First-principles data

LAK on r2SCAN+rVV10 geometries predicts that Ta-substituted 2H-MoS2 (P63/mmc, 4.17% of Mo replaced, N_Ta = 7.7×10²⁰ cm⁻³) (bulk layered compound, periodic impurities in the neutral charge state, lattice vectors from r2SCAN+rVV10 before doping, SOC off) (remark: not checked against measurements) has an energy of the conduction valley at K relative to the band edge (undoped host) of 0.039 eV and a change on doping in the energy of the conduction valley at K relative to the band edge of 0.025 eV.